Simulation summary

AcAlV2O8 (P-3m1, No. 164)
functional: r²SCAN
average electron effective mass: 5.50 m₀

Li2CeBr6 (P-31c, No. 163)
functional: r2SCAN+rVV10
electron DOS effective mass: 45 m₀
300 K effective density of conduction-band states NC: 7.7e+21 per cm³
energy distance from the lowest conduction band to the next: 0.00 eV
effective mass of a hole (m*h): 3.8 m₀
hole density-of-states effective mass: 6.9 m₀
effective density of states in the valence band at 300 K: 4.5e+20 per cm³

La3Zn8In3 (Immm, No. 71)
functional: r²SCAN
modulus of rigidity: 37.6 GPa
Young's modulus: 95.1 GPa
Poisson's ratio (μ): 0.27
ρ_calc: 7.15 g cm⁻³
bulk modulus of elasticity: 67.3 GPa
universal elastic anisotropy (AU): 0.69

CdBeTe2 (Pna21)
functional: r2SCAN shifted to the HSE06 gap + spin-orbit coupling
theoretical E_onset − Eg: 0.23 eV
photon energy at which the direct absorption coefficient reaches 10 μm⁻¹: 3.39 eV
coefficient of direct absorption for 589 nm light: 0.00 per μm
photovoltaic efficiency limit of a 0.5 μm film from direct optical transitions: 9.5 %

WPt9Cu2 (P4/mmm, No. 123)
functional: r²SCAN
principal component of the electric field gradient at the tungsten site: 1.88 ×10²¹ V/m²
quadrupole asymmetry parameter for tungsten: 0.00
principal component of the electric field gradient at the copper site: 0.56 ×10²¹ V/m²
quadrupole asymmetry parameter for copper: 0.00
Cu quadrupolar coupling constant CQ (absolute value): 2.98 MHz
highest zero-field quadrupole resonance frequency of the Cu nuclei: 1.49 MHz

C18H15ClN2O2 (P-1, No. 2)
functional: r2SCAN+rVV10
electron DOS effective mass: 7.1 m₀
300 K effective density of conduction-band states NC: 4.7e+20 per cm³
energy distance from the lowest conduction band to the next: 0.07 eV
effective mass of a hole (m*h): 6.8 m₀
hole density-of-states effective mass: 8.2 m₀
effective density of states in the valence band at 300 K: 5.9e+20 per cm³

VCoRuZn (F-43m, No. 216), 99Ru Mössbauer parameters
functional: r²SCAN
Ru isomer shift δ (vs. Ru metal): -0.13 mm/s
signed quadrupole coupling constant (QCC) of Ru: 0.01 mm/s
principal component of the electric field gradient at the ruthenium site: 0.065 ×10²¹ V/m²
quadrupole asymmetry parameter for ruthenium: 0.00

SrCuAuP (P4/nmm, No. 129)
functional: r²SCAN
mean net atomic charge of Sr from Bader analysis: 1.42 e
mean net atomic charge of Cu from Bader analysis: 0.22 e
mean net atomic charge of Au from Bader analysis: -0.46 e
mean net atomic charge of P from Bader analysis: -1.18 e

Ca6Pd5Ag (Cmmm)
functional: r²SCAN
mean net atomic charge of Ca from Bader analysis: 1.33 e
mean net atomic charge of Pd from Bader analysis: -1.40 e
mean net atomic charge of Ag from Bader analysis: -1.01 e

Rh7Sn3 (C2/m, No. 12)
functional: r²SCAN
⟨V_Bader⟩(Rh): 15.8 Å^3
⟨V_Bader⟩(Sn): 14.5 Å^3

SrPt3As (P4mm, No. 99)
functional: r²SCAN
mean net atomic charge of Sr from Bader analysis: 1.44 e
mean net atomic charge of Pt from Bader analysis: -0.53 e
mean net atomic charge of As from Bader analysis: 0.15 e

LuIr2 (Fd-3m)
functional: r²SCAN
nearest-neighbour spacing d(Ir–Ir): 2.64 angstrom
NN Lu–Ir separation: 3.09 angstrom

Y3SbSe2 (P-3m1, No. 164)
functional: r2SCAN+rVV10
spectral width of the hyperbolic regime: 0.00 eV
absorptive part ε2 of the interband dielectric function averaged from 800 to 2500 nm: 13

Zr3TiN (Pm-3m, No. 221)
functional: r²SCAN
position of the reflectivity dip: 460 nm
dip reflectance: 46 %

bismuth disulfide (BiS2) (C2/m, No. 12)
functional: r2SCAN+rVV10
principal component of the electric field gradient at the bismuth site: -20.9 ×10²¹ V/m²
quadrupole asymmetry parameter for bismuth: 0.29
Bi quadrupolar coupling constant CQ (absolute value): 214 MHz
highest zero-field quadrupole resonance frequency of the Bi nuclei: 35.4 MHz

Hf2Nb4Al3C3 (C2/c, No. 15)
functional: r²SCAN
E_f: -0.67 eV/atom

SrMg5Au3 (Cmcm, No. 63)
functional: r²SCAN
ε2 at 3 eV excluding the intraband (Drude) term: 5.2
ε2 at 5 eV excluding the intraband (Drude) term: 3.6

Mg2SeS (R-3m, No. 166)
functional: r²SCAN
electron DOS effective mass: 0.71 m₀
300 K effective density of conduction-band states NC: 1.5e+19 per cm³
energy distance from the lowest conduction band to the next: 1.62 eV
effective mass of a hole (m*h): 0.83 m₀
hole density-of-states effective mass: 2.2 m₀
effective density of states in the valence band at 300 K: 8.2e+19 per cm³

C12H6Br4 (C2/c, No. 15)
functional: r²SCAN
band gap Eg neglecting spin-orbit coupling (r2SCAN): 3.30 eV

BaHoAuTe3 (Cmcm, No. 63)
functional: r2SCAN+rVV10 shifted to the HSE06 gap
index of refraction for a-polarized light (589 nm): 3.42
refractive index along the b axis at 589 nm: 3.42
refractive index nc at 589 nm: 3.54

C14H20O3S (C2, No. 5)
functional: r2SCAN+rVV10
number of electrons in occupied 3p states per S atom: 1.8
occupied S 3p band centre relative to the VBM: -7.02 eV

Mg3Ag2In3 (R32, No. 155)
functional: r²SCAN
absorption cross section per unit volume of a small sphere in water from 400 to 700 nm: 7.3 μm²/μm³
absorption cross section per unit volume of a small sphere in water from 700 to 1350 nm: 2.8 μm²/μm³

BaAuGa (P213)
functional: r²SCAN
bulk modulus K: 52 GPa

Y2Co(SO4)2(TeO3)2 (P-1, No. 2)
functional: r2SCAN+U
⟨V_Bader⟩(Y): 12.4 Å^3
⟨V_Bader⟩(Co): 8.9 Å^3
⟨V_Bader⟩(Te): 20.4 Å^3
⟨V_Bader⟩(S): 3.5 Å^3
⟨V_Bader⟩(O): 15.7 Å^3